DFT results

a constant relaxation time in r2SCAN with spin-orbit coupling run on MgHgIn4Se8 (space group F-43m), temperature: 300, doping: 20 finished: Seebeck coefficient with 10²⁰ holes per cm³ at 300 K from the bands alone = 291 μV/K